Computed values

We ran HSEsol on P₂S₃ (diphosphorus trisulfide) (Pmn2₁) and found that its calculated widest gap near the Fermi level is 3.237 eV and its calculated gap between filled and empty levels is 3.237 eV.
We ran HSE06 on the (010) face of YbPtGe (Pnma) (thickness t = 8.7 Å) (remark: doubtful) and found that its density of states within about 0.2 eV of the Fermi level is 0.339 states/eV per atom.
When LaSeO₃F (P-1) is calculated with SevenNet-0 (machine-learned potential), the lowest optical phonon at the zone centre (negative if imaginary) is 41.37 cm⁻¹.
When TiNbWN₃ (P3m1) is calculated with LAK, the density of states within about 0.4 eV of the Fermi level is 0.266 states/eV per atom.
We ran r²SCAN on V₃GaC (Cmcm) and found that its density of states within about 0.2 eV of the Fermi level is 0.576 states/eV per atom.
When Ta₄Ni₅Sn₅ (I-4) is calculated with r²SCAN, the lattice constant a is 9.343 Å and the lattice constant c is 5.940 Å.
We ran rev-vdW-DF2 on a sheet of Ga2Se5 (C2/m) (1 layer) and found that its formation energy is -0.31 eV/atom.
We ran HSE06 on Mg₂NiAl₃ (P6₃/mmc) and found that its density of states within about 0.4 eV of the Fermi level is 0.252 states/eV per atom.
We ran HSE12s on the (100) surface of CaCuBi (P4/nmm) (11.3 Å film) (remark: doubtful: it includes the strain energy of another functional's geometry) and found that its surface energy is 0.69 J/m2.
We ran PBEsol on substitutional gold on the silver site (7-fold site) in LaAg₈Te₆ (R-3) (1-in-16 replacement) and found that its substitution energy is 0.06 eV.
When the (11-20) face of Mg₆Ir₂Ag (P-3m1) (thickness t = 6.8 Å) is calculated with PBEsol, the surface energy is 1.17 J/m2.
When the (100) face of ScZr₂Co (Pnma) (thickness t = 9.2 Å) is calculated with LDA (remark: doubtful: it includes the strain energy of another functional's geometry), the surface energy is 2.04 J/m2.
When AgInSeTe (Cc) is calculated with PBEsol, the volume is 30.1 Å³/atom.
When the (010) surface of Ge3SiC4 (Cm) (9.8 Å film) is calculated with r²SCAN (remark: doubtful: it includes the strain energy of another functional's geometry), the surface energy is 1.00 J/m2.
When the (11-20) face of CdHg₃Te₄ (R3m) (thickness t = 6.9 Å) is calculated with LDA, the electron affinity is 3.98 eV.
We ran PBEsol+DMFT on substitutional ruthenium on the manganese site in MnSn₂ (manganese distannide) (I4/mcm) (12.5% Ru substitution) and found that its largest lasting moment of a d shell in the paramagnet is 2.729 μB and its largest instantaneous moment of a d shell is 3.073 μB.